- Cd3MnTe4 [Pnma]: r²SCAN+rVV10 maximum atomic magnetic moment μ_max 4.37 μB, net magnetization 0.00 T, lowest energy among non-FM spin configurations, referenced to FM -8 meV per magnetic atom
- Cs3Mo2Cl9 [R3m]: r²SCAN+rVV10 maximum atomic magnetic moment μ_max 1.69 μB, net magnetization 0.00 T
- UMoB4 [Cmmm]: DFT (PBE) maximum atomic magnetic moment μ_max 0.57 μB, net magnetization 0.12 T, magnitude of the spin polarization at the Fermi level 12 %, lowest energy among non-FM spin configurations, referenced to FM 4 meV per magnetic atom
- double perovskite WFeCa2O6: DFT (r2SCAN) maximum atomic magnetic moment μ_max 3.50 μB, net magnetization 0.40 T, magnitude of the spin polarization at the Fermi level 100 %, lowest energy among non-FM spin configurations, referenced to FM 5 meV per magnetic atom
- CrScS3 [R3c, No. 161]: DFT (r2SCAN) maximum atomic magnetic moment μ_max 2.77 μB, net magnetization 0.37 T, lowest energy among non-FM spin configurations, referenced to FM 8 meV per magnetic atom
- Cr2MnO6 [P-1, No. 2]: r²SCAN+U maximum atomic magnetic moment μ_max 2.68 μB, net magnetization 0.96 T, magnitude of the spin polarization at the Fermi level 100 %, lowest energy among non-FM spin configurations, referenced to FM 10 meV per magnetic atom
- Co2Cu3Rb3S6 [C2, No. 5]: DFT (r2SCAN) maximum atomic magnetic moment μ_max 2.35 μB, net magnetization 0.00 T, magnitude of the spin polarization at the Fermi level 0.0 %, lowest energy among non-FM spin configurations, referenced to FM -38 meV per magnetic atom
- U2NSe2 [Pnma, No. 62]: r²SCAN+rVV10 maximum atomic magnetic moment μ_max 2.02 μB, net magnetization 0.51 T, magnitude of the spin polarization at the Fermi level 100 %, lowest energy among non-FM spin configurations, referenced to FM 47 meV per magnetic atom
- FeBrCl2 [C2/m, No. 12]: r²SCAN+U maximum atomic magnetic moment μ_max 4.02 μB, net magnetization 0.00 T, lowest energy among non-FM spin configurations, referenced to FM -4 meV per magnetic atom
- Zn2Np [P6/mmm, No. 191]: DFT (r2SCAN) maximum atomic magnetic moment μ_max 3.75 μB, net magnetization 0.00 T, magnitude of the spin polarization at the Fermi level 0.0 %, lowest energy among non-FM spin configurations, referenced to FM -9 meV per magnetic atom
- NbMn2La3O9 [P321, No. 150]: r²SCAN+U maximum atomic magnetic moment μ_max 4.13 μB, net magnetization 0.00 T, lowest energy among non-FM spin configurations, referenced to FM -26 meV per magnetic atom
- GdCa2SiBr3 [P4/mmm, No. 123]: DFT (r2SCAN) (remark: the magnetic order is undecided) maximum atomic magnetic moment μ_max 7.02 μB, net magnetization 0.39 T, magnitude of the spin polarization at the Fermi level 55 %, lowest energy among non-FM spin configurations, referenced to FM 1.7 meV per magnetic atom
- Ta2NiEuBa2O9 [P-3m1, No. 164]: r²SCANh maximum atomic magnetic moment μ_max 6.87 μB, net magnetization 0.29 T, lowest energy among non-FM spin configurations, referenced to FM 0.0 meV per magnetic atom
- CoSr2SbO6 [P4/m, No. 83]: DFT (r2SCAN) maximum atomic magnetic moment μ_max 2.88 μB, net magnetization 0.00 T, lowest energy among non-FM spin configurations, referenced to FM -190 meV per magnetic atom
- Al4Co8Fe3Ti [Pm-3m, No. 221]: DFT (r2SCAN) maximum atomic magnetic moment μ_max 2.96 μB, net magnetization 1.01 T, magnitude of the spin polarization at the Fermi level 99 %, lowest energy among non-FM spin configurations, referenced to FM 137 meV per magnetic atom
- Mn3Mo2Si [P6_3/mmc, No. 194]: DFT (r2SCAN) maximum atomic magnetic moment μ_max 2.45 μB, net magnetization 0.00 T, magnitude of the spin polarization at the Fermi level 0.0 %, lowest energy among non-FM spin configurations, referenced to FM -52 meV per magnetic atom